Computed values

When Te replacing Ge (site 2 of 3) in CaGeO3 wollastonite in No. 2 (1 of 6 replaced) is calculated with r2SCAN, the substitution energy E_sub is 2.9 eV.